Simulation summary

## W2MnPtNi2 (P4mm)
vdW-DF-cx results
remark: not the ground state
magnetic moment: 0.47 μB/atom

## Ag$_2$Pt$_3$Fe$_4$ (#12)
GGA-PBEsol results
magnetic moment: 1.41 μB/atom

## Pt$_7$MnSi$_2$ (#139), -3% uniaxial strain parallel to [001]
r²SCAN results
magnetic moment: 0.46 μB/atom

## iridium tetrafluoride (IrF$_4$) (#43)
GGA-PBEsol results
magnetic moment: 0.20 μB/atom

## In$_2$CoFe$_4$ (#166), +1.5% uniaxial strain parallel to [0001]
PBEsol+SOC results
magnetic moment: 1.43 μB/atom

## CsCl-type neptunium arsenide (#221)
r²SCAN results
magnetic moment: 1.99 μB/atom

## Cd$_3$V (#221), constrained to the NbCd$_3$ lattice
HSE results
magnetic moment: 0.59 μB/atom

## Co$_6$TiTa (#25), +2% biaxial strain parallel to (001), zero out-of-plane strain
r²SCAN results
remark: doubtful
magnetic moment: 0.92 μB/atom

## AuCuNi$_5$Ir (#71)
GGA-PBEsol results
remark: doubtful
magnetic moment: 0.17 μB/atom

## FeMo$_3$Hf$_2$ (#166)
GGA-PBEsol results
magnetic moment: 0.18 μB/atom

## Ni$_3$Pd$_2$Fe$_2$ (#12), biaxially strained by +1.6% in the (001) plane
LDA results
magnetic moment: 1.15 μB/atom

## Ni$_3$CoSrO$_8$ (#166)
r²SCAN results
magnetic moment: 0.08 μB/atom

## cesium manganese tribromide (CsMnBr$_3$) (#194), biaxially strained by +2% in the (0001) plane
HSE results
remark: not the ground state
magnetic moment: 1.00 μB/atom

## Pt$_3$Fe$_3$Mn$_2$ (#166)
r²SCAN results
remark: not the ground state
magnetic moment: 2.19 μB/atom

## Fe$_4$ReTi (#216)
GGA-PBEsol results
magnetic moment: 0.70 μB/atom

## CoTa (#123), constrained to the TaPd lattice
OFR2 results
magnetic moment: 0.00 μB/atom